Calculated properties

## AmB<sub>4</sub>O<sub>7</sub> [Pmn2<sub>1</sub>]
r2SCAN shifted to the HSE06 gap results
onset of direct absorption at 1 per μm: 3.90 eV
calculated onset above band gap: 0.15 eV
onset of direct absorption at 10 per μm: 4.42 eV
direct absorption at 589 nm: 0.00 per μm
efficiency of an ideal solar cell 0.5 μm thick by direct absorption: 0.1 %

## Cl<sub>7</sub>CsTl<sub>2</sub>Zn<sub>2</sub> [R32]
r2SCAN+rVV10 shifted to the HSE06 gap results
onset of direct absorption at 1 per μm: 4.93 eV
calculated onset above band gap: 0.19 eV
onset of direct absorption at 10 per μm: 4.97 eV
direct absorption at 589 nm: 0.00 per μm
efficiency of an ideal solar cell 0.5 μm thick by direct absorption: 0.0 %

## C<sub>10</sub>H<sub>12</sub>N<sub>2</sub>O<sub>6</sub>SZn [C2/c]
r2SCAN+rVV10 shifted to the HSE06 gap results
onset of direct absorption at 1 per μm: 3.95 eV
calculated onset above band gap: 0.01 eV
onset of direct absorption at 10 per μm: 3.95 eV
direct absorption at 589 nm: 0.00 per μm
efficiency of an ideal solar cell 0.5 μm thick by direct absorption: 0.0 %

## triclinic Nd2Co(SO4)2(TeO3)2 [P-1]
r2SCAN+U shifted to the HSE06 gap results
remark: 4f levels left out
onset of direct absorption at 1 per μm: 5.10 eV
calculated onset above band gap: 0.45 eV
onset of direct absorption at 10 per μm: 5.92 eV
direct absorption at 589 nm: 0.00 per μm
efficiency of an ideal solar cell 0.5 μm thick by direct absorption: 0.0 %

## AgCs<sub>3</sub>S<sub>2</sub> [R-3c]
r2SCAN+rVV10 shifted to the HSE06 gap results
onset of direct absorption at 1 per μm: 3.78 eV
calculated onset above band gap: 0.67 eV
onset of direct absorption at 10 per μm: 4.06 eV
direct absorption at 589 nm: 0.00 per μm
efficiency of an ideal solar cell 0.5 μm thick by direct absorption: 0.6 %

## B<sub>5</sub>LiO<sub>10</sub>Sr<sub>2</sub> [P2<sub>1</sub>/m]
r2SCAN shifted to the HSE06 gap results
onset of direct absorption at 1 per μm: 7.61 eV
calculated onset above band gap: 0.59 eV
onset of direct absorption at 10 per μm: 8.28 eV
direct absorption at 589 nm: 0.00 per μm
efficiency of an ideal solar cell 0.5 μm thick by direct absorption: 0.0 %

## AlCs<sub>2</sub>H<sub>6</sub>Li [P-3m1]
r2SCAN shifted to the HSE06 gap results
onset of direct absorption at 1 per μm: 4.73 eV
calculated onset above band gap: 0.99 eV
onset of direct absorption at 10 per μm: 5.14 eV
direct absorption at 589 nm: 0.00 per μm
efficiency of an ideal solar cell 0.5 μm thick by direct absorption: 0.0 %

## KAgCl2 [P21/c]
r2SCAN+rVV10 shifted to the HSE06 gap results
onset of direct absorption at 1 per μm: 3.83 eV
calculated onset above band gap: 0.18 eV
onset of direct absorption at 10 per μm: 5.04 eV
direct absorption at 589 nm: 0.00 per μm
efficiency of an ideal solar cell 0.5 μm thick by direct absorption: 0.2 %

## O<sub>12</sub>Rh<sub>2</sub>S<sub>3</sub> [R-3]
r2SCAN shifted to the HSE06 gap results
onset of direct absorption at 1 per μm: 3.66 eV
calculated onset above band gap: 0.04 eV
onset of direct absorption at 10 per μm: 3.74 eV
direct absorption at 589 nm: 0.00 per μm
efficiency of an ideal solar cell 0.5 μm thick by direct absorption: 0.7 %

## Br<sub>6</sub>GdY [C2]
r2SCAN+rVV10 shifted to the HSE06 gap results
onset of direct absorption at 1 per μm: 4.87 eV
calculated onset above band gap: 0.23 eV
onset of direct absorption at 10 per μm: 5.73 eV
direct absorption at 589 nm: 0.00 per μm
efficiency of an ideal solar cell 0.5 μm thick by direct absorption: 0.0 %

## Ag<sub>2</sub>F<sub>8</sub>Sr [I422]
r2SCAN shifted to the HSE06 gap results
onset of direct absorption at 1 per μm: 3.91 eV
calculated onset above band gap: 0.31 eV
onset of direct absorption at 10 per μm: 4.31 eV
direct absorption at 589 nm: 0.00 per μm
efficiency of an ideal solar cell 0.5 μm thick by direct absorption: 0.1 %

## CsI<sub>3</sub> [Pnma]
r2SCAN+rVV10 shifted to the HSE06 gap results
onset of direct absorption at 1 per μm: 2.76 eV
calculated onset above band gap: 0.10 eV
onset of direct absorption at 10 per μm: 2.81 eV
direct absorption at 589 nm: 0.00 per μm
efficiency of an ideal solar cell 0.5 μm thick by direct absorption: 7.4 %

## Al<sub>6</sub>MgO<sub>10</sub> [Cm]
r2SCAN shifted to the HSE06 gap results
onset of direct absorption at 1 per μm: 6.40 eV
calculated onset above band gap: 1.60 eV
onset of direct absorption at 10 per μm: 8.06 eV
direct absorption at 589 nm: 0.00 per μm
efficiency of an ideal solar cell 0.5 μm thick by direct absorption: 0.0 %

## K2NiF4-type HfO<sub>4</sub>Sr<sub>2</sub>
r2SCAN shifted to the HSE06 gap results
onset of direct absorption at 1 per μm: 5.83 eV
calculated onset above band gap: 0.56 eV
onset of direct absorption at 10 per μm: 6.24 eV
direct absorption at 589 nm: 0.00 per μm
efficiency of an ideal solar cell 0.5 μm thick by direct absorption: 0.0 %

## CsLiNpCl6 [P-31c]
r2SCAN+rVV10 shifted to the HSE06 gap results
onset of direct absorption at 1 per μm: 3.76 eV
calculated onset above band gap: 0.01 eV
onset of direct absorption at 10 per μm: 4.97 eV
direct absorption at 589 nm: 0.00 per μm
efficiency of an ideal solar cell 0.5 μm thick by direct absorption: 0.3 %

## Cl<sub>9</sub>CsMn<sub>3</sub>Tl<sub>2</sub> [R-3m]
r2SCAN+U+rVV10 shifted to the HSE06 gap results
onset of direct absorption at 1 per μm: 4.99 eV
calculated onset above band gap: 0.32 eV
onset of direct absorption at 10 per μm: 5.49 eV
direct absorption at 589 nm: 0.00 per μm
efficiency of an ideal solar cell 0.5 μm thick by direct absorption: 0.0 %